monoclinic gallium sesquioxide, Si substitutional on O (Si_O), threefold (two tetrahedral Ga neighbors) O site, neutral, Si relaxed off the site, 1e20 defects/cm³; HSE06 (partly with r2SCAN force constants) + T-matrix and Boltzmann transport (remark: the same calculation in r2SCAN missed its lab check; the longest shear waves are probably too slow); mean defect-induced phonon scattering rate at 1 THz 0.51 ns⁻¹
monoclinic HfO2 in P21/c, Zr on Hf's site next to interstitial Cu, charge -1, atom: Zr with 7 O at 2.12 to 2.30 Å and 1 Cu at 2.58 Å, part of the defect; PBEsol ΔSCF on r2SCAN geometries (remark: such values missed their lab check, which had only other elements); Zr 3d core-level binding energy shift relative to substitutional Zr on the Hf site in charge state 0 -1.32 eV
interstitial O in amorphous In-Ga oxide (In:Ga = 1:5); DD-PBE0 (remark: a learned potential made the glass; not checked against measurements; a lower hop is often missed); standard deviation over sites of the lowest single-hop barrier (charge -2, the spare oxide ion moves on) 0.32 eV
breakdown of CH3C already adsorbed on Co/Si-terminated CoSi2(110) into CH3* and adsorbed C; RPBE//rev-vdW-DF2; activation barrier relative to the adsorbed reactant 2.08 eV
α-cristobalite SiO2(101) with 4.9 single silanols per nm², surface O atom (bonded to H and Si, and to Sr of the adsorbate; 0.1 Å above the adsorbate-free surface's top heavy atom; one of 2 alike) beside intact adsorbed SrCp2, coverage 0.61 per nm²; r2SCAN+rVV10; d_O-H 0.97 Å; d_O-Si 1.64 Å; length of the O-Sr bond to the adsorbed species 2.77 Å
reaction Ru(C6H6)(tmm)* → Ru(C6H6)* + tmm* on Ru(0001) precovered with 7.5 NH per nm², 1.59 nm² cell, tmm: trimethylenemethane; harmonic transition-state theory on r2SCAN+rVV10//rev-vdW-DF2 (remark: the same calculation in rev-vdW-DF2 missed its lab check on clean surfaces' barriers; the layer has a lower arrangement that the search missed; the barrier may be too high, as the path starts above the reactants' lowest state; may be too fast, as any rise to the separated fragments isn't counted); log10 of the forward rate coefficient in s⁻¹ at 200 °C -9.8; log10 of the forward rate coefficient in s⁻¹ at 300 °C -6.0; log10 of the forward rate coefficient in s⁻¹ at 400 °C -3.4; decadic logarithm of the reactive sticking coefficient at 300 °C in the absence of blocking by the layer -11.3
hydroxylated anatase TiO2(001), with 4.7 terminal OH per nm², Zr atom (in C11H24N3Zr; bonded to 3 N and 5 C, and to O of the surface) of reacted ZrCp(NMe2)3 (turned into C11H24N3Zr (with H from the slab, on O)), coverage 0.78 per nm²; r2SCAN ΔSCF on r2SCAN+rVV10 geometries (remark: not checked against measurements; the real surface's full reconstruction is left out; other products may be lower; less sure for a transition metal in a compound); Zr 3d5/2 CLS relative to gas-phase ZrCp(NMe2)3 reference (Zr bonded to 3 N and 5 C) 0.47 eV; initial-state part of the Zr 3d5/2 shift (relative to Zr bonded to 3 N and 5 C in gaseous ZrCp(NMe2)3) 1.36 eV; final-state (screening) part of the Zr 3d5/2 shift (relative to Zr bonded to 3 N and 5 C in gaseous ZrCp(NMe2)3) -0.89 eV
the reaction AlH(CH3)2* → Al(CH3)2* + H* on Al-terminated Al3Ta(110) precovered with 8.6 CH3O per nm², 1.4 nm² cell; rev-vdW-DF2 (remark: this method missed its lab check on clean surfaces' barriers; the layer has a lower arrangement that the search missed; the surface itself rearranges; the layer rearranges into a higher form than its reference, and a lower one may exist; the barrier may be too low, as DFT didn't follow the whole path; any barrier to entering the layer is left out); E_a,app (from the gas-phase reactant) -0.01 eV